DFT results

## ScAl (Pm-3m), freestanding 2.87 nm (100) film, 17 atomic layers, both faces Al-terminated, 300 K, current along [010]
PBEsol on rescaled r2SCAN geometries results
remark: not checked against measurements
ballistic conductance per width: 13.3 G₀/nm
ballistic conductance per cross-sectional area: 0.363 ×10¹⁵ S/m²
ratio to the bulk's ballistic conductance per area: 0.975
ratio to the bulk's conductivity (at the same constant relaxation time): 0.930